{"formula": "gas-phase dissociative electron attachment e⁻ + SiCl(OMe)2 → SiCl(OMe)⁻ + OCH3", "xc": "ωB97M-V//ωB97X-D3(BJ)", "remark": "not checked against measurements", "thermochemical threshold energy at 0 K [eV]": 2.33}